{"formula": "IrNi2Sr", "sg": "R-3m", "xc": "DFT (r2SCAN)", "theoretical band gap [eV]": 0.00}